DFT results

- ordered In0.75Ga0.25Sb in C2, neutral V_In center (site 2 of 2), 24-atom supercell: vdW-DF-C09 mean density of states in a window of roughly ±0.4 eV centred on E_F 0.450 states/eV per atom
- BaTeSe in Imm2: MS-B86bl (remark: doubtful: it includes the strain energy of another functional's geometry) formation enthalpy -1.3 eV per atom
- Ti2Pd2Ag in P4/mbm: DFT-PBEsol wavenumber of the lowest-lying optical phonon at the Brillouin zone centre (negative if imaginary) 60.26 cm-1
- NaZr2AsTe2 in R-3m, neutral Te interstitial, 24-atom cell: DFT-PBEsol mean density of states in a window of roughly ±0.4 eV centred on E_F 0.298 states/eV per atom
- CaYZn10 in Pmmm, Li_Zn center (site 2 of 5), on 1 of 20 sublattice sites: DFT-r2SCAN mean density of states in a window of roughly ±0.4 eV centred on E_F 0.304 states/eV per atom
- ZrRhAs in P-62m, (10-10) surface, thickness t = 11.5 Å: DFT-HSE06 (remark: doubtful: the cell's symmetry or starting geometry may have kept it from a lower structure) mean density of states in a window of roughly ±0.2 eV centred on E_F 0.428 states/eV per atom
- MgCd2S2Se in Imm2, (100) surface, thickness t = 4.1 Å: DFT-HSE06 calculated smallest direct gap 3.323 eV
- sodium hexachloromolybdate(III) in P-31c, Cr_Mo center, on 1 of 4 sublattice sites: DFT-PBEsol cell spin magnetic moment 12 μB, max. atomic spin moment m_s 2.755 μB
- Hf3Nb3CoSb2 in P-62m: DFT-PBEsol B_0 159 GPa
- NbRhCuIn in F-43m: r2SCAN+rVV10 (remark: doubtful: the gap is so narrow that the bands may be crossed or inverted) calculated electronic band gap 0.1 eV
- NbNi2Al in P63/mmc, (11-20) surface, thickness t = 10.0 Å: v2-sregTM work function 4.7 eV
- Sr2ZnNAs in P21/m, (100) surface, 13.0 Å film: DFT-PBEsol CBM depth below vacuum 1.8 eV